DFT results

clean c-TaN(100) substrate, distorted, after CH3F adsorption, coverage 0.65 per nm², reacted: split into CH3 (on Ta) and F (on Ta), 1 C-F bond opened | rev-vdW-DF2 (remark: the same calculation in r2SCAN+rVV10 missed its lab check; the thin slab distorts; the surface is metastable, as it has a lower form; other products may be lower) | reactive adsorption energy from the gas (negative if exothermic) -3.33 eV
MoOCl4 on the bare NiAl(110) surface, coverage 1.08 per nm², reacted: split into MoOCl3 (on Al and Ni) and Cl (on Al and Ni), 1 Mo-Cl bond opened | vdW-DF2 (remark: the same calculation in r2SCAN+rVV10 missed its lab check; other products may be lower) | reactive adsorption energy from the gas (negative if exothermic) -2.38 eV
NH2 adsorption on Si(100)-2×1 with a single H on each atom of every dimer, coverage 0.85 per nm², reacted: its N on 2 Si, inserted into a surface bond, and in the surface 1 Si-Si bond opened | RPBE-D3//r2SCAN+rVV10 (remark: not checked against measurements; electrons probably enter the slab's conduction band, so it's sensitive to the cell and method; other products may be lower) | reactive adsorption energy from the gas (negative if exothermic) -1.93 eV
SiH2Cl2 adsorbed on bare Si0.5Ge0.5(100), with buckled dimers (p(2×2)), coverage 0.82 per nm², reacted: split into SiH2Cl (on Ge) and Cl (on Si), 1 Si-Cl bond opened | RPBE-D3//r2SCAN+rVV10 (remark: the same calculation in r2SCAN+rVV10 missed its lab check; one random arrangement of the alloy; other products may be lower) | reactive adsorption energy from the gas (negative if exothermic) -1.67 eV
Ir(111) with adsorbed Si2H6 and no other surface species or termination layer, coverage 0.98 per nm², reacted: split into Si2H2 (on Ir) and 4 × H (on Ir), 4 Si-H bonds opened | RPBE (remark: the same calculation in r2SCAN+rVV10 missed its lab check) | reactive adsorption energy from the gas (negative if exothermic) -4.23 eV
atomic Cl adsorbed on α-cristobalite SiO2(101) with 2.4 OSiMe3 and 2.4 OH per nm², coverage 0.61 per nm², reacted: on 1 Si, CH3 came loose from the slab, and in the surface 1 Si-C bond opened | RPBE-D3//r2SCAN+rVV10 (remark: not checked against measurements; one of several forms of this termination; other products may be lower) | reactive adsorption energy from the gas (negative if exothermic) -1.28 eV
SiMe3(OH) adsorbed on bare α-Al2O3(0001), coverage 0.73 per nm², reacted: split into SiC2H7O (on Al and O) and CH3 (on Al), 1 Si-C bond opened | ωB97M-V//r2SCAN+rVV10 (remark: not checked against measurements; other products may be lower) | reactive adsorption energy from the gas (negative if exothermic) -2.12 eV
Cl2 adsorbed on bare monoclinic HfO2(-111), coverage 0.76 per nm², reacted: split into Cl (on O) and Cl (on Hf), 1 Cl-Cl bond opened | ωB97M-V//r2SCAN+rVV10 (remark: not checked against measurements; other products may be lower) | reactive adsorption energy from the gas (negative if exothermic) -1.60 eV